Calculated properties

## 2H-WS2 (space group P63/mmc), Co substituting for W, 1 in 8
vdW-DF-cx results
remark: doubtful: the moment doesn't fit the electron count, so bands are partly filled on this k-mesh
theoretical energy gap between occupied and unoccupied states: 0.000 eV